HgNi (Pm-3m, No. 221), biaxial ε∥ = -2.25%, (001) plane by PET-MAD-S 1.6 (machine-learned potential) -> energy relative to the unstrained cell 0.805 meV/atom, mean in-plane stress, positive in tension -0.360 GPa
V5Mo (P-3m1, No. 164), biaxial ε∥ = +2.4%, (0001) plane by PET-OMAD-S (machine-learned potential) -> energy relative to the unstrained cell 4.637 meV/atom, mean in-plane stress, positive in tension 2.616 GPa
HfSiC2 (Pmc21, No. 26), biaxial ε∥ = -1.2%, (001) plane by r²SCAN -> energy relative to the unstrained cell 3.780 meV/atom, mean in-plane stress, positive in tension -3.906 GPa
GaAl2BN4 (I-4, No. 82), -3% biaxial strain parallel to (001), zero out-of-plane strain by PET-MAD-S 1.6 (machine-learned potential) -> energy relative to the unstrained cell 29.05 meV/atom, mean in-plane stress, positive in tension -17.79 GPa
CsRb3TeHI (Imm2, No. 44), shear strain of +3% between the [100] and [010] directions by PET-MAD-S 1.6 (machine-learned potential) -> energy relative to the unstrained cell 0.781 meV/atom, shear stress 0.184 GPa
MgY2F8 (C2/m, No. 12), +3% axial strain along [010] at fixed cross-section by LDA -> energy relative to the unstrained cell 7.627 meV/atom, uniaxial stress, positive in tension 6.440 GPa
B3NP2 (Imm2, No. 44), +3% axial strain along [010] at fixed cross-section by LDA -> energy relative to the unstrained cell 13.12 meV/atom, uniaxial stress, positive in tension 14.47 GPa
gallium(II) sulfide (R-3m, No. 166), shear strain of +2.25% between the [11-20] and [0001] directions by r2SCAN+D3(BJ) -> energy relative to the unstrained cell 0.357 meV/atom, shear stress 0.233 GPa
Sn3Pb3S2Se4 (C2), -0.5% biaxial strain in the (010) plane by PBEsol -> energy relative to the unstrained cell 0.434 meV/atom, mean in-plane stress, positive in tension -0.531 GPa
InAl2BN4 (P-42m, No. 111), biaxial ε∥ = +2%, (001) plane by optB88-vdW -> energy relative to the unstrained cell 7.860 meV/atom, mean in-plane stress, positive in tension 6.011 GPa
MgBi2O6 (P42/mnm, No. 136), under uniaxial strain of +3% in the [001] direction by AM05 -> energy relative to the unstrained cell 6.783 meV/atom, uniaxial stress, positive in tension 5.691 GPa
BaYSe2F (P4/mmm, No. 123), biaxial ε∥ = -3%, (001) plane by PBEsol -> energy relative to the unstrained cell 24.91 meV/atom, mean in-plane stress, positive in tension -5.391 GPa
monoclinic zirconium dioxide, under uniaxial strain of -2.4% in the [010] direction by rigid-ion Morse (force field) -> energy relative to the unstrained cell 3.581 meV/atom, uniaxial stress, positive in tension -3.520 GPa
boron nitride (Fmm2, No. 42), shear strain of +5.4% between the [001] and [010] directions by rVV10 -> energy relative to the unstrained cell -0.262 meV/atom, shear stress -0.164 GPa
Si (Ia-3), -2.4% biaxial strain in the (001) plane, other dimensions held by GFN1-xTB (tight binding) -> energy relative to the unstrained cell 14.07 meV/atom, mean in-plane stress, positive in tension -5.050 GPa
spinel CdIn2O4 (Fd-3m), +2% biaxial strain in the (110) plane by PBEsol -> energy relative to the unstrained cell 7.322 meV/atom, mean in-plane stress, positive in tension 4.229 GPa